[rev-vdW-DF2] α-quartz SiO2(0001) with a geminal silanol density of 9.7 nm⁻², band of the O-H stretch of hydrogen-bonded OH bonded to Si (the lower in wavenumber of 2 such; one mode per cell) at the reacting site after the step O-H* + SiMe3(NMe2) → O-SiMe3* + HNMe2, cell area 1.4 nm² (remark: the product may have lower forms): average length of the bonds undergoing the stretching vibration = 0.998 angstrom